[PBEsol ΔSCF on r2SCAN+rVV10 geometries] Ge(100)-(2×1), with one OH and one H on each dimer, and every OH on the same side of the row, Cl atom (bonded to Mo; one of 2 alike) of intact adsorbed MoO2Cl2, coverage 0.78 per nm² (remark: its lab check passed, but had no case like this; less sure, as electrons probably drifted into a level that the hole pulls down): core-level Cl 2p3/2 binding energy (from the vacuum level of the adsorbate-free surface, calibrated to one measured line) = 203.57 eV
[r2SCAN ΔSCF on r2SCAN+rVV10 geometries] hydroxylated anatase TiO2(001), with 4.7 terminal OH per nm², O atom (in C6H15O3Ti; bonded to C and Ti, and to Ti of the surface) of the adsorbed product of the step O-H* + Ti(OEt)4 → O-Ti(OEt)3* + EtOH, coverage 0.78 per nm² (remark: its lab check passed, but had no case like this; the real surface's full reconstruction is left out; the product may have lower forms): core-level O 1s binding energy (from the vacuum level of the adsorbate-free surface, calibrated to one measured line) = 537.00 eV, core-level O 1s binding-energy shift (relative to the substrate's own line) = 1.34 eV, initial-state part of the O 1s shift (relative to the substrate's own line) = 0.49 eV, final-state (screening) part of the O 1s shift (relative to the substrate's own line) = 0.85 eV
[ωB97M-V//r2SCAN+rVV10] hydroxylated hexagonal La2O3(0001), with 10.0 OH per nm², reaction O-H* + O-La(C5H5)2* → (O)2La(C5H5)* + CpH (later ligand exchange; following O-H* + LaCp3 → O-La(C5H5)2* + CpH; the grafted La is bonded to one O and two OH of the surface), 1.20 nm² cell (remark: not checked against measurements): reaction energy (to the separated products) = 2.00 eV, reaction energy (to the separated products, at the best site found) = 1.97 eV, reaction energy (to the adsorbed products, before desorption) = 1.21 eV, desorption energy of the gaseous product = 0.79 eV
[r2SCAN meta-GGA] Cl on O's site in amorphous In-Zn oxide (In:Zn = 1:3), mean over sites (remark: a learned potential made the glass; not checked against measurements; some of the neutral vacancies are shallow in r2SCAN, and may ionise in a larger cell): Fermi level, counted upwards from the conduction band minimum, at which the ion takes two electrons and parts into a neutral O vacancy and a distant ion (charge +1) = 0.96 eV
[r2SCAN meta-GGA] cubic calcium difluoride (No. 225), bismuth at the calcium position: distance from the Bi atom to its nearest neighbour, F (charge +3) = 2.13 Å, displacement of the Bi atom from the lattice site (charge +3) = 0.01 Å, distance from the Bi atom to its nearest neighbour, F (charge +2) = 2.24 Å, displacement of the Bi atom from the lattice site (charge +2) = 0.00 Å, distance from the Bi atom to its nearest neighbour, F (charge -2) = 2.29 Å, displacement of the Bi atom from the lattice site (charge -2) = 0.75 Å
[HSE06 hybrid DFT] Ga_Si point defect close to the interface of amorphous SiO₂ on amorphous InGaZnO₄, 1.8 Å into the amorphous SiO2 from interface 2, at a site bonded to 4 O (remark: one site in one model; a metastable level; involves a charge at which the stack's own anions bond to each other; not converged with the cell's size; this method missed its lab check; includes rebonding): mass-weighted displacement ΔQ between the charge states (+1/0) = 9.8 amu^½ Å
[HSE06 hybrid DFT] wurtzite AlN (P63mc), Ca on Al's site next to Hf on Al's site, charge +1, spin 1/2, about C1 symmetry, nucleus: Hf with 4 N at 1.98 to 2.05 Å, part of the defect, 4.74 Å from the atom with the most spin (remark: the isotropic part lacks core polarization): isotropic ¹⁷⁷Hf hyperfine coupling a = -0.05 MHz, axial ¹⁷⁷Hf hyperfine coupling b (A∥ = a + 2b) = 0.03 MHz
[r2SCAN meta-GGA] In_Hf point defect close to the interface of amorphous HfO₂ on amorphous In₃GaZn₂O₈, 0.0 Å into the amorphous In3GaZn2O8 from interface 1, at a site bonded to 6 O (remark: one site in one model; a metastable level in HSE06; the glass itself may hold the carrier; involves a charge at which the stack's own anions bond to each other; the same calculation in HSE06 missed its lab check): transition level above valence band of amorphous In3GaZn2O8 (+1/0) = 0.46 eV
[ωB97M-V/SMD//B3LYP-D4 with no outer waters] aqueous [TeO(C3H2O4)(OH)4]²⁻, octahedral, singlet, ligand bound by 1 carboxyl O; ligand, in any protonation state: malonate: HOMO energy = -9.704 eV, LUMO energy (may be a diffuse state) = -0.193 eV, continuum solvation energy = -794.0 kJ/mol, dipole moment (about the center of mass) = 11.91 D
[TASK on r2SCAN geometries] P-4m2 InAlP₂ with 6.8×10²⁰ Cd atoms/cm³ occupying 6.25% of the Al positions, ordered alloy, periodic array of neutral dopants, at the undoped r2SCAN lattice, no spin-orbit coupling (remark: the same calculation in HSE06 missed its lab check; the band edge that is followed isn't the host's outermost in this method): theoretical change in the band gap on doping (between the host-like band edges) = -0.021 eV
[ωB97M-V//ωB97X-D3(BJ)] gas-phase dissociation SbCl2(OiPr)⁺ → SbCl(OiPr)⁺ + Cl (remark: not checked against measurements; the ion is at best metastable): dissociation energy at 0 K = 1.50 eV
[PBEsol ΔSCF on r2SCAN+rVV10 geometries] bare α-Al2O3(0001), Si atom (in C6H16NSi; bonded to 2 H and N, and to 2 O of the surface) of the adsorbed product of the step SiH3* → SiH2* + H* (earlier: SiH3(NiPr2) dissociates at its bond to NiPr2), coverage 0.73 per nm² (remark: not checked against measurements; the product may have lower forms): core-level Si 2p3/2 binding-energy shift (relative to Si bonded to 3 H and N in gaseous SiH3(NiPr2)) = -0.30 eV
[r2SCAN ΔSCF on r2SCAN+rVV10 geometries] α-cristobalite SiO2(101) with 4.9 single silanols per nm², C atom (bonded to H, O and 2 C) of intact adsorbed GaMe2(OiPr), coverage 0.61 per nm² (remark: its lab check passed, but had no case like this): core-level C 1s binding energy (from the vacuum level of the adsorbate-free surface, calibrated to one measured line) = 291.84 eV
[r2SCAN-D4/SMD//B3LYP-D4] the aqueous cleavage of the Si-Si bond of SiH2-SiH2 in the ring SiH2(SiH2)5 (a cluster model of amorphous silicon) by HF, 3 further explicit waters, etchant at 1 mol/L, associative path (remark: this method missed its lab check): Gibbs energy of the reactant complex relative to the separated reactants (25 °C) = 27.5 kJ/mol, Gibbs energy of the intermediate relative to the separated reactants (adduct, 25 °C) = 77.2 kJ/mol, Gibbs energy of the second transition state relative to the separated reactants (Si-Si breaks and H transfer, 25 °C) = 100.5 kJ/mol, Gibbs energy of the product complex relative to the separated reactants (25 °C) = -26.4 kJ/mol
[r2SCAN+rVV10] Ir(100) + 13.6 I/nm² (adsorbed on the bare surface), removal of one surface atom as IrI4(g), 1.18 nm² cell (remark: not checked against measurements; a rebuilt layer, which a real surface needn't reach; an upper bound): removal energy (at the easiest site found, with any ligands taken from the surface) = 2.34 eV
[HISS] carbon interstitial (C_i) in the vicinity of the SiO₂–4H-SiC(11̄00) interface, 5.1 Å into the amorphous SiO2 from interface 2, bonded to 1 O + 1 Si at charge +2, bonded to 1 O + 2 Si at charge -2, Fermi level at the VBM of 4H-SiC, against graphite (remark: one site in one model; includes a wider rearrangement of the stack; not checked against measurements): formation energy (charge 0) = 4.15 eV
[HSE06 ΔSCF on r2SCAN+rVV10 geometries] hydroxyl-covered monoclinic ZrO₂(1̄11) with a bridging OH density of 4.5 × 10¹⁴ cm⁻², N atom (bonded to 2 C and Si) of intact adsorbed SiH(NMe2)3, coverage 0.75 per nm² (remark: its lab check passed, but had no case like this; a bond of the surface opens): core-level N 1s binding energy (from the vacuum level of the adsorbate-free surface, calibrated to one measured line) = 403.87 eV
[RPBE//rev-vdW-DF2] SiH₃N(CH₃)₂ on silicon-terminated tetragonal MoSi₂(112) with a pre-existing C₆H₆ coverage of 1.8 per nm², 1.65 nm² cell (remark: the same calculation in rev-vdW-DF2 missed its lab check on clean surfaces; an adsorbed state may be short-lived): adsorption energy (negative if bound) = 0.61 eV
[rev-vdW-DF2] dissociation of (CH₃)₃CNH₂* into (CH₃)₃CNH* and H* on the Al-terminated Al₃Ta(110) surface precovered with 17.2 Al atoms/nm², 1.4 nm² cell: N-H distance in the transition state (breaking bond) = 1.60 Å, magnitude of the transition state's imaginary frequency (rigid slab) = 825 cm-1, net Bader charge on the adsorbate in the transition state = -1.04 e, zero-point correction to the forward barrier = -0.26 eV
[r2SCAN meta-GGA] Σ7(321)[1̄11] symmetric tilt GB of CsCl-type RuAl with Ni replacing Ru, 1.0 solute atoms per nm² (remark: not checked against measurements): segregation energy from the same sort of site in bulk RuAl (negative if bound) (most stable site) = -0.52 eV
[HSE06 on r2SCAN geometries] Ga-Zn-O in the amorphous phase (Ga:Zn at. ratio 2:1), O atom (bonded to 2 Ga and 1 Zn; 2.89 Å from the defect) at an O vacancy (charge 0; the missing O was bonded to 2 Ga and 1 Zn; nearest metals Ga at 1.5 Å, Ga at 1.6 Å, Zn at 2.4 Å, Zn at 3.1 Å and Ga at 3.2 Å) (remark: such values missed their lab check; a learned potential made the glass): quadrupole coupling C_Q of ¹⁷O = 4.96 MHz
[rev-vdW-DF2] reaction RuCp2* → Ru(Cp)* + (Cp)* on Ru(10-15) precovered with 8.9 O per nm², 1.69 nm² cell (remark: this method missed its lab check on clean surfaces' barriers; the layer has a lower arrangement that the search missed; the layer rearranges into a higher form than its reference, and a lower one may exist; the search may have missed a lower arrangement of the layer): energy of the transition state relative to the gas-phase reactant = -1.78 eV, energy of the transition state less that on the clean surface, both relative to the gas = 1.53 eV
[r2SCAN+rVV10] clean Rh(111), band of the skeletal bend at C bonded to Co, O and three Rh (mixed with the antisymmetric Co-C stretch of CH bonded to two C and Co; antisymmetric Rh-C stretch of C bonded to Co, O and three Rh; one mode per cell) at the reacting site after the step CoCp(CO)2 → Co(C5H5)(CO)* + CO*, 1.0 nm² cell (remark: the product may have lower forms): share of the named motion in the band = 25 %
[r2SCAN meta-GGA] zinc-blende GaAs (F-43m), Au on Ga's site, in its lowest form at each charge (remark: the spin is unsure): relaxation volume (charge 0) = 4.0 Å³, slope of the formation energy with tensile biaxial strain in the (001) plane (charge 0, minimum over orientations) = -54 meV/%, slope of the formation energy with tensile biaxial strain in the (001) plane (charge 0, maximum over orientations) = -4 meV/%, slope of the formation energy with tensile strain under uniaxial stress along [110] (charge 0, minimum over orientations) = -64 meV/%, slope of the formation energy with tensile strain under uniaxial stress along [110] (charge 0, maximum over orientations) = 11 meV/%